DFT results

[RPBE] an O vacancy near the interface of Al2SiO5 on GaN(0001), 0.8 Å into the amorphous Al2SiO5 from interface 1, the Ga face, (0001), of GaN against Al2SiO5, total charge 0, reaction: the O vacancy + H2 → 2 H on its cations (remark: one path at one site in one model; the reactants have a lower arrangement; not checked against measurements): EIS relative to neutral site + H2(g) = 1.24 eV
[HISS] an O vacancy near the interface of amorphous Al2O3 on monolayer MoS2, 2.1 Å into the amorphous Al2O3 from interface 1, total charge 0, reaction: the O vacancy + H2 → 2 H on its cations (remark: one path at one site in one model; may include a change elsewhere in the stack; not checked against measurements): EIS relative to neutral site + H2(g) = 0.39 eV, relative energy of the transition state (zero: separated neutral site and H2 gas molecule) = 1.03 eV, energy of the final state with respect to the neutral site plus free H2 = -0.73 eV
[RPBE] near-interface O vacancy in SiO2/4H-SiC(11-20), 5.0 Å into the amorphous SiO2 from interface 1, total charge 0, reaction: Si-Si + H2 → Si-H + H-Si (remark: one path at one site in one model; not checked against measurements): EIS relative to neutral site + H2(g) = 0.41 eV, relative energy of the transition state (zero: separated neutral site and H2 gas molecule) = 2.50 eV, energy of the final state with respect to the neutral site plus free H2 = -0.06 eV